Relaxed structures from a DFT study of H2O2 adsorbed on Ir(111) precovered with 1.9 (Cp) per nm²

They can include metastable forms and reference structures, such as a clean host or a free molecule. Learned potentials proposed many of the starting structures, and made any amorphous part.

A slab (C15H17Ir150O2), relaxed in rev-vdW-DF2 with the first 100 atoms held:
184
Lattice="13.643 0 0 -6.8215 11.8152 0 0 0 27.5" pbc="T T F"
Ir 1.364 0.788 6
Ir 4.093 0.788 6
Ir 6.821 0.788 6
Ir 9.55 0.788 6
Ir 12.279 0.788 6
Ir 0 3.151 6
Ir 2.729 3.151 6
Ir 5.457 3.151 6
Ir 8.186 3.151 6
Ir 10.914 3.151 6
Ir -1.364 5.514 6
Ir 1.364 5.514 6
Ir 4.093 5.514 6
Ir 6.822 5.514 6
Ir 9.55 5.514 6
Ir -2.729 7.877 6
Ir 0 7.877 6
Ir 2.729 7.877 6
Ir 5.457 7.877 6
Ir 8.186 7.877 6
Ir -4.093 10.24 6
Ir -1.364 10.24 6
Ir 1.364 10.24 6
Ir 4.093 10.24 6
Ir 6.822 10.24 6
Ir 0 0 8.228
Ir 2.729 0 8.228
Ir 5.457 0 8.228
Ir 8.186 0 8.228
Ir 10.914 0 8.228
Ir -1.364 2.363 8.228
Ir 1.364 2.363 8.228
Ir 4.093 2.363 8.228
Ir 6.822 2.363 8.228
Ir 9.55 2.363 8.228
Ir -2.729 4.726 8.228
Ir 0 4.726 8.228
Ir 2.729 4.726 8.228
Ir 5.457 4.726 8.228
Ir 8.186 4.726 8.228
Ir -4.093 7.089 8.228
Ir -1.364 7.089 8.228
Ir 1.364 7.089 8.228
Ir 4.093 7.089 8.228
Ir 6.821 7.089 8.228
Ir -5.457 9.452 8.228
Ir -2.729 9.452 8.228
Ir 0 9.452 8.228
Ir 2.729 9.452 8.228
Ir 5.457 9.452 8.228
Ir 0 1.575 10.456
Ir 2.729 1.575 10.456
Ir 5.457 1.575 10.456
Ir 8.186 1.575 10.456
Ir 10.914 1.575 10.456
Ir -1.364 3.938 10.456
Ir 1.364 3.938 10.456
Ir 4.093 3.938 10.456
Ir 6.822 3.938 10.456
Ir 9.55 3.938 10.456
Ir -2.729 6.301 10.456
Ir 0 6.301 10.456
Ir 2.729 6.301 10.456
Ir 5.457 6.301 10.456
Ir 8.186 6.301 10.456
Ir -4.093 8.665 10.456
Ir -1.364 8.665 10.456
Ir 1.364 8.665 10.456
Ir 4.093 8.665 10.456
Ir 6.821 8.665 10.456
Ir -5.457 11.027 10.456
Ir -2.729 11.027 10.456
Ir 0 11.027 10.456
Ir 2.729 11.027 10.456
Ir 5.457 11.027 10.456
Ir 1.364 0.788 12.684
Ir 4.093 0.788 12.684
Ir 6.821 0.788 12.684
Ir 9.55 0.788 12.684
Ir 12.279 0.788 12.684
Ir 0 3.151 12.684
Ir 2.729 3.151 12.684
Ir 5.457 3.151 12.684
Ir 8.186 3.151 12.684
Ir 10.914 3.151 12.684
Ir -1.364 5.514 12.684
Ir 1.364 5.514 12.684
Ir 4.093 5.514 12.684
Ir 6.822 5.514 12.684
Ir 9.55 5.514 12.684
Ir -2.729 7.877 12.684
Ir 0 7.877 12.684
Ir 2.729 7.877 12.684
Ir 5.457 7.877 12.684
Ir 8.186 7.877 12.684
Ir -4.093 10.24 12.684
Ir -1.364 10.24 12.684
Ir 1.364 10.24 12.684
Ir 4.093 10.24 12.684
Ir 6.822 10.24 12.684
Ir 0.004 0.003 14.904
Ir 2.737 0.012 14.903
Ir 5.458 0.013 14.907
Ir 1.376 2.349 14.925
Ir 6.808 2.35 14.918
Ir -1.364 2.361 14.907
Ir 4.096 2.36 14.91
Ir 9.546 2.365 14.882
Ir -2.734 4.737 14.895
Ir 0.001 4.728 14.893
Ir 2.736 4.723 14.899
Ir 5.457 4.72 14.901
Ir 8.179 4.744 14.918
Ir -1.37 7.089 14.896
Ir 1.367 7.097 14.902
Ir 4.1 7.104 14.915
Ir 6.833 7.082 14.908
Ir 9.546 7.092 14.912
Ir -5.444 9.442 14.905
Ir 5.445 9.442 14.906
Ir -2.744 9.452 14.918
Ir 0.005 9.452 14.902
Ir 2.733 9.452 14.914
Ir 1.378 11.811 14.909
Ir 4.08 11.806 14.905
Ir 6.808 8.673 17.044
Ir -0.006 11.034 17.047
Ir 5.483 11.036 17.045
Ir -0.009 1.579 17.101
Ir 8.207 1.584 17.07
Ir 10.899 1.599 17.08
Ir -1.366 3.945 17.076
Ir 6.838 3.943 17.064
Ir 9.559 3.903 17.054
Ir 1.336 3.97 17.052
Ir 4.096 3.967 17.143
Ir -2.701 6.286 17.141
Ir -0.003 6.29 17.073
Ir 2.725 6.274 17.054
Ir 5.456 6.291 17.067
Ir 1.332 8.648 17.148
Ir -1.343 8.677 17.051
Ir -5.472 11.03 17.065
Ir -2.724 11.014 17.052
Ir 2.712 1.573 17.257
Ir 5.484 1.574 17.281
Ir 8.172 6.281 17.274
Ir 4.108 8.64 17.275
Ir -4.085 8.69 17.275
Ir 2.726 11.054 17.276
C 4.105 3.389 19.193
C -3.202 6.58 19.19
C 1.839 8.933 19.194
H 6.728 11.558 19.235
C 3.329 1.125 19.316
C 4.818 1.105 19.322
C 2.909 2.498 19.266
C 5.279 2.466 19.279
C 9.063 6.005 19.273
C 8.096 7.069 19.318
C -3.398 8.06 19.272
C -4.804 8.361 19.317
C 3.217 8.358 19.272
C 4.184 9.421 19.319
C 2.037 10.413 19.277
C 3.441 10.713 19.322
O -0.187 1.652 19.411
H 12.482 1.845 19.37
H 1.95 2.847 19.651
H 6.238 2.794 19.686
H 8.887 5.005 19.671
H 3.394 7.358 19.67
H -2.624 8.716 19.672
H 1.267 11.073 19.68
H 2.735 0.327 19.762
H 5.377 0.279 19.763
H 4.112 4.282 19.831
H -2.424 6.132 19.821
H 7.105 6.976 19.763
H 1.065 8.485 19.83
H -5.223 9.263 19.767
H 5.172 9.334 19.772
H 3.865 11.609 19.774
O -0.154 0.312 20.064

A slab (C15H17Ir150O2), relaxed in rev-vdW-DF2 with the first 100 atoms held:
184
Lattice="13.643 0 0 -6.8215 11.8152 0 0 0 27.5" pbc="T T F"
Ir 1.364 0.788 6
Ir 4.093 0.788 6
Ir 6.821 0.788 6
Ir 9.55 0.788 6
Ir 12.279 0.788 6
Ir 0 3.151 6
Ir 2.729 3.151 6
Ir 5.457 3.151 6
Ir 8.186 3.151 6
Ir 10.914 3.151 6
Ir -1.364 5.514 6
Ir 1.364 5.514 6
Ir 4.093 5.514 6
Ir 6.822 5.514 6
Ir 9.55 5.514 6
Ir -2.729 7.877 6
Ir 0 7.877 6
Ir 2.729 7.877 6
Ir 5.457 7.877 6
Ir 8.186 7.877 6
Ir -4.093 10.24 6
Ir -1.364 10.24 6
Ir 1.364 10.24 6
Ir 4.093 10.24 6
Ir 6.822 10.24 6
Ir 0 0 8.228
Ir 2.729 0 8.228
Ir 5.457 0 8.228
Ir 8.186 0 8.228
Ir 10.914 0 8.228
Ir -1.364 2.363 8.228
Ir 1.364 2.363 8.228
Ir 4.093 2.363 8.228
Ir 6.822 2.363 8.228
Ir 9.55 2.363 8.228
Ir -2.729 4.726 8.228
Ir 0 4.726 8.228
Ir 2.729 4.726 8.228
Ir 5.457 4.726 8.228
Ir 8.186 4.726 8.228
Ir -4.093 7.089 8.228
Ir -1.364 7.089 8.228
Ir 1.364 7.089 8.228
Ir 4.093 7.089 8.228
Ir 6.821 7.089 8.228
Ir -5.457 9.452 8.228
Ir -2.729 9.452 8.228
Ir 0 9.452 8.228
Ir 2.729 9.452 8.228
Ir 5.457 9.452 8.228
Ir 0 1.575 10.456
Ir 2.729 1.575 10.456
Ir 5.457 1.575 10.456
Ir 8.186 1.575 10.456
Ir 10.914 1.575 10.456
Ir -1.364 3.938 10.456
Ir 1.364 3.938 10.456
Ir 4.093 3.938 10.456
Ir 6.822 3.938 10.456
Ir 9.55 3.938 10.456
Ir -2.729 6.301 10.456
Ir 0 6.301 10.456
Ir 2.729 6.301 10.456
Ir 5.457 6.301 10.456
Ir 8.186 6.301 10.456
Ir -4.093 8.665 10.456
Ir -1.364 8.665 10.456
Ir 1.364 8.665 10.456
Ir 4.093 8.665 10.456
Ir 6.821 8.665 10.456
Ir -5.457 11.027 10.456
Ir -2.729 11.027 10.456
Ir 0 11.027 10.456
Ir 2.729 11.027 10.456
Ir 5.457 11.027 10.456
Ir 1.364 0.788 12.684
Ir 4.093 0.788 12.684
Ir 6.821 0.788 12.684
Ir 9.55 0.788 12.684
Ir 12.279 0.788 12.684
Ir 0 3.151 12.684
Ir 2.729 3.151 12.684
Ir 5.457 3.151 12.684
Ir 8.186 3.151 12.684
Ir 10.914 3.151 12.684
Ir -1.364 5.514 12.684
Ir 1.364 5.514 12.684
Ir 4.093 5.514 12.684
Ir 6.822 5.514 12.684
Ir 9.55 5.514 12.684
Ir -2.729 7.877 12.684
Ir 0 7.877 12.684
Ir 2.729 7.877 12.684
Ir 5.457 7.877 12.684
Ir 8.186 7.877 12.684
Ir -4.093 10.24 12.684
Ir -1.364 10.24 12.684
Ir 1.364 10.24 12.684
Ir 4.093 10.24 12.684
Ir 6.822 10.24 12.684
Ir 0.007 0.002 14.9
Ir 5.453 -0.001 14.914
Ir -1.364 2.366 14.903
Ir 1.362 2.359 14.914
Ir 4.105 2.352 14.902
Ir 6.807 2.355 14.913
Ir 9.543 2.371 14.889
Ir -0.002 4.741 14.901
Ir 2.731 4.742 14.908
Ir 5.461 4.726 14.88
Ir 8.191 4.742 14.907
Ir -2.727 4.753 14.905
Ir -4.091 7.087 14.914
Ir -1.367 7.083 14.929
Ir 1.364 7.092 14.915
Ir 4.076 7.084 14.908
Ir 6.836 7.079 14.916
Ir -5.44 9.442 14.893
Ir 2.706 9.44 14.908
Ir 5.456 9.445 14.893
Ir -2.731 9.454 14.928
Ir 0.006 9.457 14.932
Ir -4.07 11.798 14.908
Ir 1.351 11.803 14.9
Ir 4.09 11.812 14.889
Ir 2.708 1.588 17.041
Ir 1.372 3.909 17.05
Ir 9.557 3.898 17.047
Ir -1.363 8.665 17.033
Ir 4.125 8.691 17.046
Ir 0.003 1.581 17.113
Ir 8.225 1.591 17.053
Ir 10.904 1.568 17.081
Ir -1.363 3.921 17.069
Ir 6.804 3.949 17.069
Ir 4.109 3.95 17.062
Ir -0.001 6.275 17.139
Ir 5.457 6.281 17.064
Ir -4.12 8.676 17.143
Ir 6.791 8.688 17.051
Ir -5.479 11.019 17.064
Ir 0.022 11.047 17.144
Ir 5.447 11.023 17.079
Ir 2.746 11.053 17.07
Ir 5.468 1.621 17.273
Ir -2.722 6.284 17.275
Ir 2.762 6.273 17.276
Ir 8.14 6.29 17.275
Ir 1.376 8.682 17.27
Ir -2.751 11.032 17.274
C 0.515 6.561 19.192
C -4.133 8.087 19.194
C -0.496 11.353 19.194
C 3.977 0.039 19.311
C 6.133 1.018 19.275
C 4.729 1.325 19.313
C 8.774 5.807 19.316
C 10.263 5.809 19.311
C 1.893 5.988 19.276
C 2.86 7.051 19.314
C -2.945 7.179 19.269
C 8.329 7.173 19.277
C 0.714 8.043 19.267
C 2.121 8.344 19.308
C -1.88 10.786 19.271
H 6.876 11.512 19.289
O -0.15 1.61 19.401
H 12.502 1.655 19.415
H 6.911 1.672 19.672
H 4.307 2.233 19.745
H 2.071 4.988 19.674
H 8.202 4.984 19.747
H 3.856 6.964 19.749
H -1.997 7.511 19.693
H 7.372 7.514 19.675
H -0.043 8.701 19.693
H 2.546 9.247 19.749
H -2.071 9.803 19.701
H -2.807 4.993 19.753
H -0.244 6.11 19.844
H -4.147 8.97 19.846
H 0.274 10.921 19.847
H -3.84 11.777 19.751
O 0.109 0.312 20.081

A slab (C15H17Ir150O2), relaxed in rev-vdW-DF2 with the first 100 atoms held:
184
Lattice="13.643 0 0 -6.8215 11.8152 0 0 0 27.5" pbc="T T F"
Ir 1.364 0.788 6
Ir 4.093 0.788 6
Ir 6.821 0.788 6
Ir 9.55 0.788 6
Ir 12.279 0.788 6
Ir 0 3.151 6
Ir 2.729 3.151 6
Ir 5.457 3.151 6
Ir 8.186 3.151 6
Ir 10.914 3.151 6
Ir -1.364 5.514 6
Ir 1.364 5.514 6
Ir 4.093 5.514 6
Ir 6.822 5.514 6
Ir 9.55 5.514 6
Ir -2.729 7.877 6
Ir 0 7.877 6
Ir 2.729 7.877 6
Ir 5.457 7.877 6
Ir 8.186 7.877 6
Ir -4.093 10.24 6
Ir -1.364 10.24 6
Ir 1.364 10.24 6
Ir 4.093 10.24 6
Ir 6.822 10.24 6
Ir 0 0 8.228
Ir 2.729 0 8.228
Ir 5.457 0 8.228
Ir 8.186 0 8.228
Ir 10.914 0 8.228
Ir -1.364 2.363 8.228
Ir 1.364 2.363 8.228
Ir 4.093 2.363 8.228
Ir 6.822 2.363 8.228
Ir 9.55 2.363 8.228
Ir -2.729 4.726 8.228
Ir 0 4.726 8.228
Ir 2.729 4.726 8.228
Ir 5.457 4.726 8.228
Ir 8.186 4.726 8.228
Ir -4.093 7.089 8.228
Ir -1.364 7.089 8.228
Ir 1.364 7.089 8.228
Ir 4.093 7.089 8.228
Ir 6.821 7.089 8.228
Ir -5.457 9.452 8.228
Ir -2.729 9.452 8.228
Ir 0 9.452 8.228
Ir 2.729 9.452 8.228
Ir 5.457 9.452 8.228
Ir 0 1.575 10.456
Ir 2.729 1.575 10.456
Ir 5.457 1.575 10.456
Ir 8.186 1.575 10.456
Ir 10.914 1.575 10.456
Ir -1.364 3.938 10.456
Ir 1.364 3.938 10.456
Ir 4.093 3.938 10.456
Ir 6.822 3.938 10.456
Ir 9.55 3.938 10.456
Ir -2.729 6.301 10.456
Ir 0 6.301 10.456
Ir 2.729 6.301 10.456
Ir 5.457 6.301 10.456
Ir 8.186 6.301 10.456
Ir -4.093 8.665 10.456
Ir -1.364 8.665 10.456
Ir 1.364 8.665 10.456
Ir 4.093 8.665 10.456
Ir 6.821 8.665 10.456
Ir -5.457 11.027 10.456
Ir -2.729 11.027 10.456
Ir 0 11.027 10.456
Ir 2.729 11.027 10.456
Ir 5.457 11.027 10.456
Ir 1.364 0.788 12.684
Ir 4.093 0.788 12.684
Ir 6.821 0.788 12.684
Ir 9.55 0.788 12.684
Ir 12.279 0.788 12.684
Ir 0 3.151 12.684
Ir 2.729 3.151 12.684
Ir 5.457 3.151 12.684
Ir 8.186 3.151 12.684
Ir 10.914 3.151 12.684
Ir -1.364 5.514 12.684
Ir 1.364 5.514 12.684
Ir 4.093 5.514 12.684
Ir 6.822 5.514 12.684
Ir 9.55 5.514 12.684
Ir -2.729 7.877 12.684
Ir 0 7.877 12.684
Ir 2.729 7.877 12.684
Ir 5.457 7.877 12.684
Ir 8.186 7.877 12.684
Ir -4.093 10.24 12.684
Ir -1.364 10.24 12.684
Ir 1.364 10.24 12.684
Ir 4.093 10.24 12.684
Ir 6.822 10.24 12.684
Ir 1.369 2.364 14.902
Ir 4.101 2.366 14.898
Ir 6.828 2.377 14.916
Ir 9.552 2.354 14.897
Ir 12.277 2.353 14.901
Ir 0.002 4.722 14.908
Ir 2.734 4.717 14.915
Ir 5.46 4.727 14.908
Ir 8.171 4.717 14.91
Ir 10.908 4.729 14.885
Ir -4.096 7.104 14.913
Ir -1.367 7.107 14.899
Ir 1.364 7.091 14.892
Ir 4.112 7.089 14.913
Ir 6.813 7.081 14.907
Ir -5.448 9.441 14.916
Ir -2.73 9.449 14.912
Ir -0.01 9.444 14.908
Ir 2.73 9.47 14.908
Ir 5.457 9.466 14.908
Ir -4.087 11.807 14.896
Ir -1.369 11.812 14.903
Ir 1.373 11.803 14.916
Ir 4.095 11.811 14.914
Ir 6.811 11.8 14.91
Ir -2.727 6.258 17.043
Ir 8.199 6.306 17.049
Ir 4.089 8.647 17.05
Ir 0.027 1.585 17.053
Ir 2.729 1.568 17.075
Ir 5.455 1.551 17.057
Ir 8.174 1.581 17.054
Ir 10.918 1.609 17.146
Ir -1.378 3.948 17.083
Ir 1.359 3.946 17.106
Ir 4.08 3.92 17.131
Ir 9.573 3.935 17.064
Ir 0.01 6.298 17.071
Ir 2.7 6.329 17.05
Ir 1.356 8.643 17.069
Ir 6.822 8.665 17.064
Ir -5.468 11.04 17.054
Ir 0.011 11.033 17.053
Ir -2.731 11.057 17.154
Ir 6.84 3.916 17.276
Ir 5.445 6.324 17.268
Ir -4.117 8.657 17.274
Ir -1.339 8.657 17.274
Ir 2.703 11.022 17.275
Ir 5.483 11.026 17.281
C 10.911 1.026 19.196
C 4.562 4.199 19.189
C -2.729 10.463 19.199
C 9.726 0.116 19.273
C 12.097 0.118 19.281
H 1.615 2.111 19.267
C 5.944 3.637 19.276
C 6.903 4.707 19.318
C 4.746 5.68 19.268
C 6.149 5.994 19.314
C -3.469 8.183 19.315
C -1.979 8.186 19.315
C -3.913 9.55 19.276
C -1.543 9.555 19.277
C 3.345 10.563 19.315
C 4.836 10.565 19.32
H 0.213 4.022 19.383
O 1.205 3.987 19.408
H 8.77 0.458 19.673
H 13.048 0.466 19.687
H 6.13 2.639 19.675
H 3.962 6.328 19.663
H -4.867 9.89 19.681
H -0.588 9.897 19.678
H 10.909 1.919 19.833
H 3.783 3.746 19.813
H 7.897 4.625 19.759
H 6.561 6.898 19.764
H -4.035 7.362 19.755
H -1.404 7.368 19.75
H 2.774 9.745 19.756
H 5.406 9.749 19.766
H -2.732 11.353 19.84
O 1.447 2.678 20.082

A slab (C15H17Ir150O2), relaxed in rev-vdW-DF2 with the first 100 atoms held:
184
Lattice="13.643 0 0 -6.8215 11.8152 0 0 0 27.5" pbc="T T F"
Ir 1.364 0.788 6
Ir 4.093 0.788 6
Ir 6.821 0.788 6
Ir 9.55 0.788 6
Ir 12.279 0.788 6
Ir 0 3.151 6
Ir 2.729 3.151 6
Ir 5.457 3.151 6
Ir 8.186 3.151 6
Ir 10.914 3.151 6
Ir -1.364 5.514 6
Ir 1.364 5.514 6
Ir 4.093 5.514 6
Ir 6.822 5.514 6
Ir 9.55 5.514 6
Ir -2.729 7.877 6
Ir 0 7.877 6
Ir 2.729 7.877 6
Ir 5.457 7.877 6
Ir 8.186 7.877 6
Ir -4.093 10.24 6
Ir -1.364 10.24 6
Ir 1.364 10.24 6
Ir 4.093 10.24 6
Ir 6.822 10.24 6
Ir 0 0 8.228
Ir 2.729 0 8.228
Ir 5.457 0 8.228
Ir 8.186 0 8.228
Ir 10.914 0 8.228
Ir -1.364 2.363 8.228
Ir 1.364 2.363 8.228
Ir 4.093 2.363 8.228
Ir 6.822 2.363 8.228
Ir 9.55 2.363 8.228
Ir -2.729 4.726 8.228
Ir 0 4.726 8.228
Ir 2.729 4.726 8.228
Ir 5.457 4.726 8.228
Ir 8.186 4.726 8.228
Ir -4.093 7.089 8.228
Ir -1.364 7.089 8.228
Ir 1.364 7.089 8.228
Ir 4.093 7.089 8.228
Ir 6.821 7.089 8.228
Ir -5.457 9.452 8.228
Ir -2.729 9.452 8.228
Ir 0 9.452 8.228
Ir 2.729 9.452 8.228
Ir 5.457 9.452 8.228
Ir 0 1.575 10.456
Ir 2.729 1.575 10.456
Ir 5.457 1.575 10.456
Ir 8.186 1.575 10.456
Ir 10.914 1.575 10.456
Ir -1.364 3.938 10.456
Ir 1.364 3.938 10.456
Ir 4.093 3.938 10.456
Ir 6.822 3.938 10.456
Ir 9.55 3.938 10.456
Ir -2.729 6.301 10.456
Ir 0 6.301 10.456
Ir 2.729 6.301 10.456
Ir 5.457 6.301 10.456
Ir 8.186 6.301 10.456
Ir -4.093 8.665 10.456
Ir -1.364 8.665 10.456
Ir 1.364 8.665 10.456
Ir 4.093 8.665 10.456
Ir 6.821 8.665 10.456
Ir -5.457 11.027 10.456
Ir -2.729 11.027 10.456
Ir 0 11.027 10.456
Ir 2.729 11.027 10.456
Ir 5.457 11.027 10.456
Ir 1.364 0.788 12.684
Ir 4.093 0.788 12.684
Ir 6.821 0.788 12.684
Ir 9.55 0.788 12.684
Ir 12.279 0.788 12.684
Ir 0 3.151 12.684
Ir 2.729 3.151 12.684
Ir 5.457 3.151 12.684
Ir 8.186 3.151 12.684
Ir 10.914 3.151 12.684
Ir -1.364 5.514 12.684
Ir 1.364 5.514 12.684
Ir 4.093 5.514 12.684
Ir 6.822 5.514 12.684
Ir 9.55 5.514 12.684
Ir -2.729 7.877 12.684
Ir 0 7.877 12.684
Ir 2.729 7.877 12.684
Ir 5.457 7.877 12.684
Ir 8.186 7.877 12.684
Ir -4.093 10.24 12.684
Ir -1.364 10.24 12.684
Ir 1.364 10.24 12.684
Ir 4.093 10.24 12.684
Ir 6.822 10.24 12.684
Ir 2.722 0.012 14.917
Ir 5.454 0.004 14.898
Ir -1.362 2.361 14.894
Ir 1.38 2.352 14.909
Ir 4.089 2.365 14.912
Ir 6.814 2.36 14.9
Ir 9.549 2.367 14.905
Ir -2.73 4.732 14.914
Ir 0.008 4.741 14.913
Ir 2.741 4.719 14.907
Ir 5.439 4.726 14.915
Ir 8.189 4.727 14.905
Ir -4.086 7.092 14.897
Ir -1.36 7.09 14.907
Ir 1.352 7.083 14.909
Ir 4.095 7.1 14.908
Ir 6.82 7.106 14.904
Ir -0.016 9.443 14.909
Ir 2.738 9.436 14.923
Ir 5.457 9.447 14.911
Ir 8.175 9.439 14.917
Ir -2.713 9.452 14.918
Ir 1.364 11.809 14.884
Ir 4.1 11.806 14.894
Ir 6.824 11.806 14.897
Ir 1.345 3.944 17.047
Ir -0.021 1.572 17.068
Ir 5.486 1.565 17.148
Ir 8.185 1.559 17.08
Ir 10.916 1.575 17.078
Ir -1.352 3.893 17.05
Ir 9.549 3.934 17.109
Ir 6.844 3.955 17.052
Ir -2.748 6.298 17.13
Ir 2.726 6.302 17.059
Ir 5.459 6.287 17.053
Ir 8.191 6.298 17.066
Ir -4.108 8.669 17.055
Ir 1.376 8.677 17.051
Ir -5.448 11.035 17.058
Ir -2.726 11.017 17.055
Ir 0.007 11.051 17.069
Ir 2.697 11.053 17.051
Ir 5.452 11.059 17.14
Ir 2.708 1.556 17.274
Ir 4.103 3.963 17.277
Ir 0.013 6.278 17.273
Ir -1.372 8.694 17.275
Ir 4.063 8.664 17.273
Ir 6.847 8.663 17.281
C 4.973 1.855 19.196
C -2.27 6.575 19.189
C 5.449 10.485 19.192
C 3.596 1.279 19.273
C 2.625 2.34 19.313
C 4.774 3.335 19.279
C 3.368 3.633 19.316
H 8.019 4.918 19.252
C -0.897 5.992 19.272
C 0.078 7.049 19.317
C -2.064 8.053 19.273
C 4.711 8.206 19.318
C 6.202 8.21 19.322
C -0.656 8.346 19.317
C 4.266 9.572 19.272
C 6.636 9.58 19.277
H 9.183 2.86 19.401
O 9.559 3.777 19.395
H 3.417 0.279 19.673
H 5.545 3.986 19.693
H -0.73 4.989 19.666
H -2.833 8.714 19.675
H 3.31 9.915 19.671
H 7.59 9.926 19.677
H 5.748 1.411 19.833
H 1.631 2.249 19.753
H 2.942 4.533 19.762
H -3.053 6.129 19.813
H 1.066 6.955 19.769
H 4.143 7.389 19.764
H 6.777 7.4 19.771
H -0.229 9.247 19.761
H 5.443 11.381 19.823
O 8.475 4.557 20.072
